Calculations on La₂CuZn₄Al₃ in #115 with r²SCAN yield a V_zz at the La nucleus of 5.14 ×10²¹ V/m², an EFG asymmetry parameter η at the La site of 0.31, a La quadrupolar coupling constant C_Q (absolute value) of 25.6 MHz, a highest NQR transition frequency for La of 5.43 MHz, a V_zz at the Cu nucleus of 0.36 ×10²¹ V/m² and an EFG asymmetry parameter η at the Cu site of 0.00. Calculations on Mn₂FeAl₃ in #123 with r²SCAN yield a V_zz at the Mn nucleus of 5.18 ×10²¹ V/m², an EFG asymmetry parameter η at the Mn site of 0.00, a Mn quadrupolar coupling constant C_Q (absolute value) of 41.3 MHz, a highest NQR transition frequency for Mn of 12.4 MHz, a V_zz at the Fe nucleus of 2.74 ×10²¹ V/m² and an EFG asymmetry parameter η at the Fe site of 0.00. Calculations on Rb₂FeCrSe₄ in #70 with r2SCAN+rVV10 yield a V_zz at the Rb nucleus of 1.33 ×10²¹ V/m², an EFG asymmetry parameter η at the Rb site of 0.10, a Rb quadrupolar coupling constant C_Q (absolute value) of 4.31 MHz, a highest NQR transition frequency for Rb of 2.16 MHz, a V_zz at the Fe nucleus of -1.63 ×10²¹ V/m² and an EFG asymmetry parameter η at the Fe site of 0.31. Calculations on Hf₄ZnC₂Sb in #187 with r²SCAN yield a V_zz at the Zn nucleus of -12.0 ×10²¹ V/m², an EFG asymmetry parameter η at the Zn site of 0.00, a Zn quadrupolar coupling constant C_Q (absolute value) of 35.4 MHz, a highest NQR transition frequency for Zn of 10.6 MHz, a V_zz at the C nucleus of 0.12 ×10²¹ V/m² and an EFG asymmetry parameter η at the C site of 0.00. Calculations on YSc₂Ag in #62 with r²SCAN yield a V_zz at the Y nucleus of -3.60 ×10²¹ V/m², an EFG asymmetry parameter η at the Y site of 0.58, a V_zz at the Sc nucleus of 2.09 ×10²¹ V/m², an EFG asymmetry parameter η at the Sc site of 0.55, a Sc quadrupolar coupling constant C_Q (absolute value) of 11.1 MHz and a highest NQR transition frequency for Sc of 2.31 MHz. Calculations on La(SeO₃)Cl in #62 with r²SCAN yield a V_zz at the Cl nucleus of 3.51 ×10²¹ V/m², an EFG asymmetry parameter η at the Cl site of 0.40, a Cl quadrupolar coupling constant C_Q (absolute value) of 6.93 MHz and a highest NQR transition frequency for Cl of 3.55 MHz. Calculations on Rb₂AcTa₂O₇ in #139 with r²SCAN yield a V_zz at the Ta nucleus of -13.1 ×10²¹ V/m², an EFG asymmetry parameter η at the Ta site of 0.00, a Ta quadrupolar coupling constant C_Q (absolute value) of 1008 MHz and a highest NQR transition frequency for Ta of 216 MHz. With r²SCAN, we obtain for BaCu2CoSe4 in Ama2 a V_zz at the Ba nucleus of 5.83 ×10²¹ V/m², an EFG asymmetry parameter η at the Ba site of 0.54, a Ba quadrupolar coupling constant C_Q (absolute value) of 33.3 MHz, a highest NQR transition frequency for Ba of 17.4 MHz, a V_zz at the Cu nucleus of 2.43 ×10²¹ V/m² and an EFG asymmetry parameter η at the Cu site of 0.07. Calculations on CdBi₂ in #12 with r2SCAN+rVV10 yield a V_zz at the Cd nucleus of -2.42 ×10²¹ V/m² and an EFG asymmetry parameter η at the Cd site of 0.35. With r²SCAN, we obtain for RbGd(SeO₄)₂ in #12 a V_zz at the Rb nucleus of -3.10 ×10²¹ V/m², an EFG asymmetry parameter η at the Rb site of 0.02, a Rb quadrupolar coupling constant C_Q (absolute value) of 10.0 MHz, a highest NQR transition frequency for Rb of 5.00 MHz, a V_zz at the Gd nucleus of -6.59 ×10²¹ V/m² and an EFG asymmetry parameter η at the Gd site of 0.31. With r²SCAN, we obtain for KCuPdSe₅ in #11 a V_zz at the K nucleus of -0.99 ×10²¹ V/m², an EFG asymmetry parameter η at the K site of 0.36, a K quadrupolar coupling constant C_Q (absolute value) of 1.44 MHz, a highest NQR transition frequency for K of 0.737 MHz, a V_zz at the Cu nucleus of 3.21 ×10²¹ V/m² and an EFG asymmetry parameter η at the Cu site of 0.01. Calculations on La₃YSe₆ in #148 with r2SCAN+rVV10 yield a V_zz at the La nucleus of -7.33 ×10²¹ V/m², an EFG asymmetry parameter η at the La site of 0.33, a La quadrupolar coupling constant C_Q (absolute value) of 36.5 MHz and a highest NQR transition frequency for La of 7.74 MHz.